First-principles data

formula  symmetry  method  remark  excess enthalpy over a mechanical mixture of I4/mcm V₅B₂Si and I4/mcm V₅B₂Pb [meV atom⁻¹]
V10B4PbSi  I422  LAK  doubtful: it includes the strain energy of another functional's geometry  24.02